Computed values

Mg<sub>2</sub>NiBr<sub>6</sub> (space group C2/m, monoclinic) | r2SCAN+U+rVV10 | layer exfoliation energy: 12.3 meV Å⁻² | energy cost per atom of exfoliating a layer: 51 meV atom⁻¹ | single-layer ionisation potential: 7.30 eV | E<sub>vac</sub> − E<sub>CBM</sub> (monolayer): 4.53 eV
ordered Ga<sub>0.5</sub>Al<sub>0.5</sub>P (space group P-4m2, tetragonal), aluminum vacancy (V<sub>Al</sub>) | HSE06 (remark: further charges may be stable) | (+1/+3) CTL above the VBM: 0.67 eV | (+1/+3) CTL below the CBM: 1.61 eV | (−2/+1) CTL above the VBM: 1.24 eV | (−2/+1) CTL below the CBM: 1.05 eV | (−3/−2) CTL above the VBM: 1.64 eV | (−3/−2) CTL below the CBM: 0.65 eV
Bi2Al4O9 (space group Pbam), interstitial H | r2SCAN with HSE06 band edges | (−1/+1) CTL above the VBM: 3.22 eV | (−1/+1) CTL below the CBM: 0.88 eV
HgO (space group P3221), (10-10) surface, ending in O over Hg, from the bulk band edges | HSE06 | electron affinity χ: 4.79 eV